Crystal, Symmetry, System, Theory, Remark, Result
m-ZrO2, -, "Al_Zr–La_Zr pair, charge -2, atom: Zr with 7 O at 2.07 to 2.33 Å, 3.3 Å from the defect", PBEsol ΔSCF on r²SCAN geometries, "such values missed their lab check, which had only other elements", "E_B(Zr 3d) − E_B(Zr 3d, perfect crystal) -0.65 eV"
ZrHfO4, Pc, "N_O–Ta_Hf pair, polar orthorhombic phase, Hf and Zr in alternate (001) planes, charge 0, on the O site with 2 Hf at 2.13 to 2.25 Å and 2 Zr at 2.13 to 2.26 Å, atom: Zr with 6 O at 2.05 to 2.28 Å and 1 N at 2.12 Å, 2.1 Å from the defect", PBEsol ΔSCF on r²SCAN geometries, "such values missed their lab check, which had only other elements", "E_B(Zr 3d) − E_B(Zr 3d, perfect crystal) -0.36 eV"
orthorhombic Hf0.5Zr0.5O2(100) on amorphous SiO2, -, Zr atom (bonded to 6 O at 2.07 to 2.59 Å; 2.0 Å from the defect's centre; 6.1 Å into the orthorhombic Hf0.5Zr0.5O2 from the interface) at an O vacancy (charge -2; 4.5 Å into the orthorhombic Hf0.5Zr0.5O2 from the interface) in a stack, HSE06 ΔSCF, atoms' shifts narrowly missed their lab check; one small model of the interface; the alloy is an ordered stand-in, Zr 3d binding energy shift with respect to the same atom without the defect -2.62 eV